Simulation summary

When SnVS$_{4}$ in No. 10 is calculated with vdW-DF-C09, the net magnetization is 0.11 Bohr magnetons per atom.

We ran r2SCAN on HfSnO$_{4}$ in No. 14 (remark: doubtful: two programs disagree under PBEsol) and found that its isotropic average of the lattice thermal conductivity tensor at room temperature is 19.70 W/m·K and its average κ$_{L}$ at room temperature (isotopically pure) is 20.00 W/m·K.

We ran r2SCAN on Rb2SeBr4 in I4/mmm (+2% biaxial strain in the (110) plane, other dimensions held) and found that its lowest zone-center optical phonon frequency (negative if imaginary) is 28.59 1/cm, its ε$_{∞}$ (isotropic average) is 3.080 and its n$_{∞}$ (orientational average) is 1.755.

When C$_{2}$H$_{3}$AgClN in No. 11 is calculated with PET-OMAD-S (machine-learned potential) (remark: doubtful: it includes the strain energy of another functional's geometry), the enthalpy of formation is -0.03 eV per atom.

When ZrCo3Al2 in P4/mmm is calculated with SevenNet-0 (machine-learned potential) (remark: without LO-TO splitting), the top zone-centre optical mode is 336 1/cm.

We ran PBEsol on MoNb5CN5 in P3m1 (remark: doubtful) and found that its ρ$_{ph}$(300 K) in the ab plane is 18.82 μΩ-cm, its phonon-limited electrical resistivity ρ$_{c}$ at room temperature is 730.9 μΩ-cm, its electron-phonon mass enhancement parameter λ is 0.181 and its conduction-electron mean free path at room temperature is 9.463 nm.

When TiCoPtGa in No. 119 is calculated with r2SCAN, the lowest zone-center optical phonon frequency (negative if imaginary) is 130.5 1/cm.

When BAlAs2 in Pmm2 (+3% biaxial strain in the (001) plane, other dimensions held) is calculated with PET-OMat-S+D3(BJ) (machine-learned potential) (remark: without LO-TO splitting), the top zone-centre optical mode is 595 1/cm.